First-principles data

* H-terminated Ge(111) (one H per surface Ge atom), etch step (*Ge)GeH3 + H(g) → *Ge• + GeH4(g) (H• breaking the last Ge-Ge back bond; once the site has reacted with 2 H2), 1.25 nm² surface cell: HSE06-D3(BJ)//r2SCAN+rVV10 (remark: this method missed its lab check on barriers; no saddle was found; semilocal DFT tends to lower or remove radicals' barriers) effective barrier (largest energy rise from an earlier to a later state along the pathway, including desorption) 0.36 eV
* amorphous mixed oxide of indium, gallium and zinc in the atomic proportions 4:1:1, O atom (bonded to 4 In; 3.88 Å from the defect) at an O vacancy holding one H (charge -1; as H on metal; the missing O was bonded to 3 In and 1 Zn; nearest metals Ga at 1.7 Å, In at 1.7 Å, In at 2.5 Å, In at 2.9 Å and Zn at 3.2 Å): LAK on r2SCAN geometries (remark: such values missed their lab check; a learned potential made the glass; metals trap two of the electrons, and in HSE06 such forms are almost never as stable as charge +1) electric quadrupole coupling constant C_Q of the O-17 nucleus -2.47 MHz
* Ti at the (10-13)[1-210] symmetric tilt boundary in hexagonal close-packed Ru, Ru-site substitution, solute areal density 4.5 nm⁻²: PBEsol + Landauer transport (remark: the same calculation in r2SCAN missed its lab check on pure metals' clean boundaries; may not be converged) ΔRA relative to the clean boundary 0.187 fΩ m², specific resistance 0.507 fΩ m², R̄ 47.0 %, Landauer conductance per unit area 0.9268 ×10¹⁵ S/m²
* O vacancy occupied by two H in amorphous In-Ga-Zn oxide with In:Ga:Zn = 2:1:1: HSE06 (relaxed in HSE06) (remark: a learned potential made the glass; not checked against measurements) site-to-site standard deviation of the H incorporation energy into the vacancy from H2 gas, per H, q = 0 (empty) and q = 0 (filled), EF at the CBM 0.18 eV, site-to-site standard deviation of the H incorporation energy into the vacancy from H2 gas, per H, q = +2 (empty) and q = 0 (filled), EF at the CBM 0.27 eV
* the reaction Al(CH3)3* + Ti(CH3)Cl3* → Al(CH3)3Cl* + Ti(CH3)Cl2* on Al-terminated γ-TiAl(110): harmonic transition-state theory on RPBE//rev-vdW-DF2 (remark: close to its periodic image, so may depend on the cell's size; only an estimate, as no saddle converged; further bonds break past the saddle) log10 of the forward rate constant in s⁻¹ at 200 °C, per site at unit coverages -5.6, log10 of the forward rate constant in s⁻¹ at 300 °C, per site at unit coverages -2.5, log10 of the forward rate constant in s⁻¹ at 400 °C, per site at unit coverages -0.3
* hexagonal Zr (P63/mmc, No. 194), O–vacancy complex, O coordinated by 5 Zr: r2SCAN q_Bader(O) -1.45 e, oxygen atomic volume V from Bader partitioning 11.8 Å³
* isolated slab with 2 metal-atom layers built from bulk ferroelectric Pca21 HfO2 in the (001) orientation, bulk polarization along c, pristine surfaces, named by the polarization of the unrelaxed slab: HSE06 on r2SCAN+rVV10 geometries (remark: not checked against measurements; the film left that phase as it relaxed, and what it became depends on the search) slab energy in excess of the bulk crystal divided by the total area of both surfaces 1.249 J/m2, total energy relative to the bulk m-phase (P21/c) 1093.7 meV per cation, vacuum level step across the film (positive-polarization side minus negative-polarization side) 0.00 eV
* CO on CH3C/Ir(111) at a precoverage of 4.8 CH3C/nm², surface cell area 1.03 nm²: rev-vdW-DF2 Bader net charge Q_ads -0.19 e, ΔΦ_ads 0.17 eV, top harmonic vibrational frequency of the adsorbed species 1958 cm⁻¹
* single gas-phase pair of neutral Ru and Pt atoms, lowest electronic state found, classical scattering, repulsive part of the potential, vs. center-of-mass energy: scalar-relativistic CCSD(T) (remark: not checked against measurements) diffusion cross-section Q⁽¹⁾ at E = 100 eV 4.98 Å²
* polar orthorhombic (Pca21) ZrO2 with Pb on 9.38% of the cation sites and compensating vacancies on 4.69% of the O sites, stress-free, one quasi-random Zr29Pb3O61 cell, uniform polarization reversal with oxygen crossing the cation planes, through Pbcm: HSE06 on r2SCAN+rVV10 geometries (remark: not checked against measurements) ferroelectric switching barrier 133.0 meV per formula unit
* AlN(10-10), with one NH2 on each top Al and one H on each top N, band of the antisymmetric N-H stretch of NH2 bonded to Al (one mode per cell) at the reacting site after the step N-H* + Hf(NEtMe)4 → N-Hf(NEtMe)3* + HNEtMe, 0.9 nm² cell: r2SCAN+rVV10 (remark: not checked against measurements; noisy force constants; the product may have lower forms) IR intensity per cell with the field normal to the surface 0.6 km/mol
* a-Si3N4 surface bearing 4.3 NH2 groups and 4.3 NH groups per nm², reaction N-H* + Mo(NMe2)4 → N-Mo(NMe2)3* + HNMe2 (Mo(NMe2)4 = tetrakis(dimethylamido)molybdenum) at a full inhibitor layer of acetylacetone (enol) (bound by Hacac + NH2* → C5H7O2* + NH3; 3.4 per nm²), at a gas pressure of 10 Pa, in a 1.16 nm² simulation cell: transition-state theory on optB88-vdW//r2SCAN+rVV10 (remark: not checked against measurements; from a constrained structure, not a true saddle; its edge-sharing tetrahedra may be unusually reactive; its electronic state is in doubt; one patch of a glass that a learned potential made; the final products' energy is unknown; the slab has a lower form; with estimated vibrations) log10 of net reaction events per site per second at 150 °C, disregarding competing reactions -77.2, log10 of net reaction events per site per second at 250 °C, disregarding competing reactions -63.0, log10 of net reaction events per site per second at 350 °C, disregarding competing reactions -53.3